First-principles data

Crystal & Case & Theory & Remark & Energy barrier from the adsorbed reactants to the transition state [eV] & E(TS) − E(separated reactants) [eV] & Reverse barrier [eV] & Overall energy barrier (largest rise from any state to a later one) [eV] \\
\hline
a-SiO$_2$ surface with OH coverage of 4.1 nm⁻² & etch step (*O)3SiF + FNO(g) → (*O)2SiF2 + *ONO (FNO breaking the Si-O back bond), Si site, starting coordination 1 F (1.58 Å) + 3 O (1.60, 1.61, 1.63 Å), rupture of the 1.60 Å bond, lateral cell area 1.45 nm² & RPBE//r²SCAN+rVV10 & r2SCAN+rVV10 missed its lab check on barriers; a lower path may exist; one patch of a glass that a learned potential made; one site of one small amorphous model; the reference surface relaxed to a lower form; the surface is metastable, as it has a lower form & 0.60 & 0.64 & 0.04 & 0.64 \\